Calculations on Ba3PbTa2O9 (P-3m1) with DFT (PBEsol) yield a hole mass (harmonic mean over directions) of 0.534 m_e.

With DFT (LDA), we obtain for RuCu₂Al₆ intermetallic (I4/mmm) (at 1.5 GPa) a density of states within about 0.2 eV of the Fermi level of 0.414 states/eV per atom.

With DFT (r2SCAN), we obtain for Mg3CuO4 (Pm-3m) a density of states within about 0.4 eV of the Fermi level of 0.170 states/eV per atom.

Calculations on GeSSe (P3m1) with PBE+D3(BJ) (remark: without LO-TO splitting) yield a highest zone-center phonon of 348 cm-1.